Computed values

formula	symmetry	theory	calculated VBM–CBM gap [eV]
tetragonal SrMnGa	P4/nmm	PBEsol	0.0